With DFT-PBEsol, we obtain for CuMgS2 (C2/m) a mean atomic volume of 17 A^3/atom.
With optB86b-vdW, we obtain for the (10-10) surface plane of ZrN (No. 194) (8.2 Å slab) an electronic DOS in a window of about ±0.2 eV centered on the Fermi energy of 0.383 states/eV per atom.
Calculations on Al2SbAs (No. 115) with DFT-r2SCAN yield a calculated largest E_g near the Fermi energy of 1.040 eV and a calculated energy gap between occupied and unoccupied states of 1.040 eV.
Calculations on V_S^× (next to 2 Mo and 1 Ti) in TaMo2TiS8 (No. 25) (24-atom cell, chemical potentials of the pure elements) with DFT (LDA) (remark: doubtful: it includes the strain energy of another functional's geometry) yield a defect formation enthalpy ΔH_f of 2.6 eV.
Calculations on Mg4P2Se (No. 123) with DFT-PBE yield a unit cell dimension a of 5.372 angstrom and a c lattice constant of 5.264 angstrom.
Calculations on V_O^× (site 5 of 6) in Al3GaO6 (No. 8) (30-atom cell, chemical potentials of the pure elements) with DFT-PBEsol (remark: doubtful: it includes the strain energy of another functional's geometry) yield a defect formation enthalpy ΔH_f of 5.5 eV.
Calculations on a 2D sheet of ZrHf2Se5Te with DFT-PBEsol (remark: doubtful) yield an electronic DOS in a window of about ±0.4 eV centered on the Fermi energy of 0.147 states/eV per atom.
With PBE+D3(BJ), we obtain for Hg_Ga (next to 1 Ga and 3 Se) in Ga2In2SSe3 (No. 156) (1/8 substitution) a substitution energy of 1.4 eV.